Computed values

PET-MAD-S 1.6 (machine-learned potential) gives BaSrTa2Ir2 in P4mm a ΔH_mix relative to SrTaIr (P4/nmm) and BaTaIr (P4/nmm) of 10.87 meV atom⁻¹.